Simulation summary

## rhombohedral Li2HCl(10-10) surface (No. 166), 4.8 Å thick
HSE06@PBE results
theoretical bandgap energy: 4.5 eV

## Sn2SiGeO8 (Imm2)
MACE-MPA-0+D3(BJ) (machine-learned potential) results
Voigt–Reuss–Hill shear modulus: 91.50 GPa
E_Hill: 238.9 GPa
frequency of the highest optical mode at Γ in the computed cell: 825.5 1/cm
Poisson's ratio ν_H in the Hill approximation: 0.306
aggregate compressional wave velocity V_P: 7.309 km s⁻¹
isotropic aggregate V_S: 3.867 km s⁻¹

## hexagonal CoAg(11-20) surface (No. 187), 9.2 Å thick
LDA results
density of states within about 0.2 eV of the Fermi energy: 1.234 states/eV per atom
spin polarization P close to the Fermi level: -66.18 %
maximum site-projected spin moment: 1.638 μB

## Sn3SiS8, 2D form
PBEsol results
ionization potential (IP): 6.6 eV

## WMoO6 (Pm)
optB88-vdW results
remark: doubtful
m_e*: 0.72 m0

## rhombohedral Hf3ZrMoWN6 (No. 146), neutral Hf-site vacancy (site 2 of 3), relative to the pure elements, supercell of 48 atoms
PBEsol results
remark: doubtful: the cell's symmetry or starting geometry may have kept it from a lower structure
defect formation energy: 2.3 eV

## trigonal SrZn2P2 (No. 164), Au substitutional on Zn, on 1 of 12 sublattice sites
r²SCAN results
unit-cell edge length a: 4.083 angstrom
c-axis length: 7.142 angstrom
mean distance between the dopant and its 4 nearest neighbours: 2.576 angstrom
atomic volume change ΔΩ/Ω_0: 0.552 %

## alpha-magnesium bismuthide (No. 164), Sb substitutional on Mg (6-fold site), on 1 of 18 sublattice sites
PET-MAD-S 1.6 (machine-learned potential) results
energy of substitution: 1.7 eV

## orthorhombic TiVO4(100) surface (No. 31), 3.7 Å thick
PBE+U results
net magnetization: 0.2 μ_B/atom

## trigonal MgCd2Hg3Te6 (No. 156)
PET-MAD-S 1.6 (machine-learned potential) results
B_0: 38 GPa

## R8 silicon(11-20) surface (No. 148), hydrogen-terminated film, 7.0 Å thick
r²SCAN results
excess energy per unit surface area vs. the bulk and free H2 molecules: 0.055 J/m²

## rhombohedral MgSnN2 (magnesium tin nitride) (No. 160), S substitutional on N (next to 3 Mg and 1 Sn), on 1 of 14 sublattice sites
PBEsol results
unit-cell edge length a: 3.463 angstrom
c-axis length: 16.91 angstrom
mean distance between the dopant and its 4 nearest neighbours: 2.420 angstrom
atomic volume change ΔΩ/Ω_0: 4.053 %